Computed values

B3LYP-D4/C-PCM with no outer waters gives [Pd(CH2N5)(CH3N5)(OH)(H2O)](aq) (square planar, singlet, ligand bound by 2 ring N, protonated at ring N; ligand, in any protonation state: 5-aminotetrazolate) a shortest bond length from Pd to the ligand's ring N of 2.000 Å, a longest bond length from Pd to the ligand's ring N of 2.039 Å, a palladium–hydroxide bond length of 1.983 angstrom and a Pd–O(water) bond distance of 2.107 angstrom.